Q: What does RS-DDH give for the neutral point defect Vac(In) (site 1 of 3) in ScIn₆AlN₈ (No. 12) (cell size N_atoms = 32)?
A: The theoretical widest DOS gap near the Fermi level EF is 0.413 eV, the theoretical occupied-unoccupied gap is 0.000 eV, the net μ_spin per cell is 3 Bohr magnetons and the largest local magnetic moment (spin contribution) is 0.336 Bohr magnetons.

Task: estimate the HSE06 result for V₃Cr₄(11-20) (No. 160) (6.1 Å thick layer).
Answer: theoretical bandgap 0.00 eV

Q: What does BEEF-vdW give for the point defect Te(Se) (site 2 of 3) in ZrPt₂S₃Se₃ (No. 156) (sublattice concentration 1/12) (remark: doubtful: it relaxed to a cell whose proportions differ from the given one's by over 8%)?
A: The theoretical widest DOS gap near the Fermi level EF is 0.685 eV and the theoretical occupied-unoccupied gap is 0.685 eV.

Task: estimate the HSE06 result for the point defect Pb(B) (4-fold site) in MgB₄ (No. 62) (sublattice concentration 1/32).
Answer: theoretical widest DOS gap near the Fermi level EF 0.206 eV and theoretical occupied-unoccupied gap 0.000 eV

Task: estimate the vdW-DF3-opt1 result for HfRhAl(010) (No. 62) (8.5 Å thick layer).
Answer: density of states within about 0.2 eV of the Fermi energy 0.599 states/eV per atom

Task: estimate the HSE03 result for the (100) surface of In4AlP4As (I-4m2) (4.1 Å film).
Answer: conduction band minimum below the vacuum level 3.48 eV

Task: estimate the HSE06 result for HfNbVMoO6 (R3) (remark: doubtful: the cells may be in different spin or electronic states, so their differences needn't come from the stated change).
Answer: largest local magnetic moment (spin contribution) 2.554 Bohr magnetons

Task: estimate the MACE-MPA-0+D3(BJ) (machine-learned potential) result for Si substituting for Al (next to 2 P and 2 Sb) in Al3P2Sb (I-4m2) (1 in 15).
Answer: substitution energy E_sub 0.92 eV

Task: estimate the r2SCAN result for the point defect Bi(Zn) in wurtzite ZnTe (No. 186) (sublattice concentration 1/18).
Answer: unit-cell parameter a 4.340 angstrom, lattice constant c 7.221 angstrom, average bond length at the dopant site (4 nearest neighbors) 3.052 angstrom and lattice volume change on a per-atom basis 2.984 %

Q: What does SG4 give for the point defect In(Nb) (site 1 of 2) in monoclinic Nb₆C₅ (sublattice concentration 1/18) (remark: doubtful: it includes the strain energy of another functional's geometry)?
A: The substitution energy E_sub is 4.75 eV.

Task: estimate the HSE06 result for the point defect Ni(Zn) in Mg₅Ag₂Zn (No. 55) (sublattice concentration 1/4).
Answer: substitution energy E_sub -0.21 eV

Q: What does N12 give for PbSnSTe (No. 12) (remark: doubtful: the cell's symmetry or starting geometry may have kept it from a lower structure)?
A: The atomic volume is 28.7 Å3/atom.

Task: estimate the PBEsol result for the neutral point defect Vac(Pt) (site 3 of 4) in ScFe₂Pt₉ (No. 123) (cell size N_atoms = 24) (remark: not the ground state).
Answer: density of states within about 0.4 eV of the Fermi energy 0.929 states/eV per atom, spin polarization around the Fermi energy -21.46 %, net μ_spin per cell 17.03 Bohr magnetons and largest local magnetic moment (spin contribution) 3.328 Bohr magnetons

Task: estimate the PBEsol+DMFT result for CrPt₅(110) (No. 123) (5.7 Å thick layer).
Answer: largest persistent d-electron local moment in the paramagnet 3.958 Bohr magnetons and max. d-shell μ_inst 4.112 Bohr magnetons

Task: estimate the MACE-MPA-0 (machine-learned potential) result for SrPd₃Ga (No. 129).
Answer: incompressibility 78 GPa

Task: estimate the r2SCAN+rVV10 result for the point defect Zn(Al) (site 1 of 4) in NiCu₃Al₂ (No. 156) (x_Zn = 25%) (remark: doubtful: the cells may be in different spin or electronic states, so their differences needn't come from the stated change).
Answer: density of states within about 0.4 eV of the Fermi energy 0.465 states/eV per atom and net μ_spin per cell 0.358 Bohr magnetons

Q: What does PBEsol give for the neutral point defect Liᵢ in LiSnS₂ (No. 166) (pure-element reservoirs, 28-atom supercell)?
A: The formation enthalpy is -0.91 eV.

Q: What does r2SCAN+D3(BJ)-ATM give for Cd2SSe (Pmmn)?
A: The atomic volume is 21.3 Å3/atom.

Q: What does HSE06 give for TaCuZn₂(110) (No. 99) (7.9 Å thick layer)?
A: The density of states within about 0.2 eV of the Fermi energy is 0.368 states/eV per atom.

Task: estimate the HSE06 result for CaBi(10-10) (No. 194) (8.4 Å thick layer).
Answer: ionisation energy 2.94 eV

Task: estimate the AM05 result for the neutral point defect Vac(Zr) in Zr₂CS MAX phase (No. 194) (cell size N_atoms = 32) (remark: doubtful: the average over energy may be far from the value at the Fermi level itself, and can even change the other way).
Answer: density of states within about 0.4 eV of the Fermi energy 0.268 states/eV per atom

Task: estimate the r2SCAN result for the point defect Al(Pt) in MnFe₂Pt₂Ni (No. 10) (sublattice concentration 1/16).
Answer: unit-cell parameter a 2.771 angstrom, cell length b 2.772 angstrom, lattice constant c 10.39 angstrom, average bond length at the dopant site (12 nearest neighbors) 2.716 angstrom and lattice volume change on a per-atom basis -0.325 %

Task: estimate the HISS result for a neutral O vacancy (site 1 of 3) in Y3O4Cl (Cmcm) (32-atom cell).
Answer: theoretical widest DOS gap near the Fermi level EF 4.202 eV and theoretical occupied-unoccupied gap 1.919 eV

Task: estimate the r2SCAN result for CoVO₄(110) (No. 63) (13.5 Å thick layer).
Answer: conduction band minimum below the vacuum level 5.19 eV